First-principles data

Formula & Symmetry & Case & Functional & Remark & Substitution energy E$_{sub}$ [eV] \\
\hline
H$_2$Cd$_2$SO$_6$ & #15 & substitutional Zn on the Cd site, substitution level 1/8 & DFT (r2SCAN) & - & -0.28 \\
Zn$_{10}$YCa & #47 & substitutional Li on the Zn site (site 2 of 5), substitution level 1/20 & DFT (r2SCAN) & - & 0.04 \\
Hf$_4$SiC$_2$ & #11 & substitutional Ge on the C site, substitution level 1/8 & hybrid DFT (HSE06) & - & 2.42 \\
Ti2Sn & P63/mmc & Zr substituting for Ti (14-fold site), 1 in 24 & r²SCAN+SOC & doubtful: it includes the strain energy of another functional's geometry & -0.24 \\
Nb14VPt & P4/mmm & Ti substituting for Nb (site 1 of 5), 1 in 28 & DFT (PBEsol) & - & 0.01 \\
WZr$_2$Ge$_2$ & #127 & substitutional Hf on the Zr site, substitution level 1/12 & DFT (r2SCAN) & - & 0.21 \\
thortveitite (scandium disilicate) & - & substitutional Zn on the Si site, substitution level 1/8 & DFT (r2SCAN) & - & 9.20 \\
chalcopyrite CuBSe$_2$ & - & substitutional Hf on the Cu site, substitution level 1/8 & vdW-DF2 & doubtful: it includes the strain energy of another functional's geometry & 2.59 \\